Q: What does optB86b-vdW give for tetragonal Nb2VPt (space group P42/mmc) (FM spin arrangement)?
A: The mean density of states in a window of roughly ±0.4 eV centred on EF is 1.168 states/eV per atom, the spin polarisation near the Fermi level is 3.77 % and the maximum atom-resolved spin moment is 0.217 μ_B.

Q: What does DFT-PBEsol give for monoclinic Nb4Mo8IrRh3 (space group Cm) (under biaxial strain of +3% in the (001) plane, other dimensions fixed)?
A: The mean density of states in a window of roughly ±0.4 eV centred on EF is 1.143 states/eV per atom, the strain energy per atom is 50.82 meV/atom and the mean in-plane stress (negative in compression) is 16.13 GPa.

Task: estimate the DFT-PBEsol result for orthorhombic Mg2CoO3 (space group Immm) (remark: not the ground state).
Answer: mean density of states in a window of roughly ±0.4 eV centred on EF 0.702 states/eV per atom and maximum atom-resolved spin moment 2.399 μ_B

Task: estimate the WC result for hexagonal Hf3C2Sb (space group P63/mmc) (+1.5% (0001) biaxial strain).
Answer: mean density of states in a window of roughly ±0.4 eV centred on EF 0.365 states/eV per atom